First-principles data

According to DFT (r2SCAN), an iridium substitutional on phosphorus in Ag$_3$PSe$_4$ (Pmn2$_1$, #31) (1 out of 4) has a lattice parameter a of 8.035 Å, a cell length b of 7.298 Å, a c-axis length of 6.700 Å, a mean distance between the dopant and its 4 nearest neighbours of 2.334 Å and a relative change in volume per atom of 0.744 %.
At the hybrid DFT (HSE06) level, the (001) surface of Au2Ag3 (C2/m) (13.6 Å film) (remark: doubtful: it includes the strain energy of another functional's geometry) shows an E$_{surf}$ of 0.94 J/m^2.